Simulation summary

1. HfSiO4 (space group I41/amd), La on Hf's site next to a vacancy of O, charge +2, spin 1/2, about C1 symmetry, nucleus: O with 1 Si at 1.60 Å, 1 Hf at 2.13 Å and 1 La at 2.43 Å, 2.41 Å from the atom with the most spin: HSE06 (remark: the defect's images may have set the spin's place) ¹⁷O principal hyperfine coupling constant (smallest in magnitude) 10.6 MHz, ¹⁷O principal hyperfine coupling constant (middle by magnitude) 10.8 MHz, principal component of A(¹⁷O) with the largest absolute value -38.2 MHz, A_iso^core(¹⁷O) 13.7 MHz